1. AsRuTe [P21/c]: G0W0 with spin-orbit coupling calculated bandgap 1.32 eV
2. In6S2Se3 [R-3m]: r2SCAN+rVV10 D_calc 5.94 g/cm³, energy relative to competing phases 82 meV/atom, cohesive energy per atom 3.27 eV atom⁻¹, Fermi-level density of states 0.19 per eV per atom
3. GaGeS [R-3m]: vdW-DF3-opt2 D_calc 4.28 g/cm³, energy relative to competing phases 50 meV/atom, Fermi-level density of states 0.01 per eV per atom
4. HfO4V [P2/c], temperature: 300, grain: 50: r2SCAN+U (remark: without scattering by spins) phonon thermal conductivity κph in the direction where it is highest, from the Boltzmann equation with r2SCAN+U at 300 K 9.69 W/m-K, κl,avg (300 K, isotopically pure, BTE, r²SCAN+U) 8.30 W/m-K, κL along a at 300 K (BTE, r2SCAN+U) 9.53 W/m-K, b-axis lattice thermal conductivity κl at T = 300 K from Boltzmann transport theory at the r²SCAN+U level 6.01 W/m-K, κL along c at 300 K (r2SCAN+U, phonon BTE) 9.22 W/m-K
5. FeB2 [Pnma]: r2SCAN+rVV10 magnetic moment per atom 0.00 μB/atom
6. ClHg2P3 [C2/c]: HSE06 calculated minimum vertical gap between the valence and conduction bands 2.31 eV, calculated band gap with SOC 1.72 eV
7. LaAs2 [P21/c]: r2SCAN D_calc 6.28 g/cm³, energy relative to competing phases -12 meV/atom, cohesive energy per atom 4.46 eV atom⁻¹ [expt.: LaAs2 (high-temperature LaAs2 type (above 750 C), C2/c): density 6.389 g/cm³ (B2/b setting, gamma = 135.16 deg, X-ray diffraction)]
8. Ca2Au6Si3 [R-3c], (10-14) surface: r2SCAN γ_surf 0.78 J/m^2
9. double perovskite Ca2MnReO6 [P21/c]: r2SCAN K0 130 GPa
10. La5AlTe4 [I4/m]: r2SCAN elastic shear modulus 28 GPa, tensile modulus 72 GPa
11. BaGeO6W [P312]: r2SCAN cell volume per atom 14.6 Å³ per atom
12. Be2Sn2As3P [C2]: r2SCAN κph,a (300 K, r2SCAN BTE) 25.59 W/m-K, BTE-calculated b-direction phonon thermal conductivity κph at 300 K in r2SCAN 26.20 W/m-K, κL along c at 300 K (r2SCAN-BTE) 25.86 W/m-K, phonon MFP at 50% of cumulative κL at 300 K from the Boltzmann transport equation with r2SCAN 395.6 nm, isotope-pure κph at T = 300 K, averaged over directions (BTE, r2SCAN) 27.03 W/m-K, proportion of the scattering of heat-conducting phonons due to four-phonon processes at 300 K with the r²SCAN meta-GGA 6.18 %